Within r²SCAN+rVV10, NiAl(110) on rutile-type MgF2(110) (remark: this method failed a lab check: a work of adhesion's change between two substrates) is found to have a W_sep of 0.50 J/m², a W_adh (upper limit 2 × metal surface energy) of 0.50 J/m² and an angle of contact of 138 degrees.
substitutional C on the Si site at the type-A NiSi2/Si(111) interface (0.49×10¹⁴/cm²) was studied in r²SCAN (remark: another sort of site lies lower; an idealized interface; this method failed its lab check), where its interface segregation energy E_seg with respect to bulk Si equals -0.09 eV, its interfacial segregation energy relative to bulk NiSi2 equals -2.49 eV and its ΔφBn, doped minus clean interface equals 0.01 eV.
Within r²SCAN, Au5Sn on InGaP2(110) is found to have an interfacial energy of 0.34 J/m².
Within r²SCAN+rVV10, cubic PbTe(100) with a cubic Ni3Ge(110) overlayer (remark: this method failed a lab check: work of separation) is found to have a W_sep of 2.08 J/m².
Ni2Ge on top of c-BN(110) was studied in r²SCAN, where its interfacial energy equals 3.72 J/m².
the As(01-12)/ML h-BN contact was studied in r²SCAN+rVV10, where its Wad (unrelaxed) equals 0.294 J/m², its interfacial spacing equals 3.451 angstrom, its WF of the contact equals 4.474 eV and its vacuum level shift on adding the 2D layer equals -0.221 eV.
Within r²SCAN+rVV10, fcc Pt(100) with a hexagonal NiSb(10-11) overlayer is found to have a W_sep of 3.96 J/m², a minimum distance across the interface d_min of 2.51 angstrom and a ΔΦ (NiSb relative to Pt) of -1.43 eV.
Al0.5625Ga0.4375As0.0625Sb0.9375/GaAs0.1875Sb0.8125 on InAs(001) was studied in HSE06+SOC, where its conduction band step from Al0.5625Ga0.4375As0.0625Sb0.9375 to GaAs0.1875Sb0.8125 equals -0.612 eV, its valence band step from GaAs0.1875Sb0.8125 to Al0.5625Ga0.4375As0.0625Sb0.9375 equals -0.223 eV, its calculated Eg(Al0.5625Ga0.4375As0.0625Sb0.9375) equals 1.256 eV and its calculated Eg(GaAs0.1875Sb0.8125) equals 0.422 eV.
Within r²SCAN+rVV10 with HSE06 band edges, P63mc MoN(10-11) on Fm-3m Mg2Si(111) (remark: this method failed a lab check: a barrier's change between two metals on one substrate) is found to have an n-type SBH of -0.04 eV and a p-type SBH of 0.57 eV.
Within r²SCAN+rVV10, hexagonal ZnO(10-10) with a monoclinic AlNbO4(001) overlayer is found to have a W_sep of 1.11 J/m², a minimum distance across the interface d_min of 1.87 angstrom and an interface dipole Δ of -0.43 eV.
Au(001) on orthorhombic perovskite-type LaScO3(100) was studied in r²SCAN+rVV10 with HSE06 band edges, where its n-type SBH equals 2.97 eV.
MoSi2 on top of GaN(10-10) was studied in r²SCAN, where its interfacial energy equals 2.36 J/m².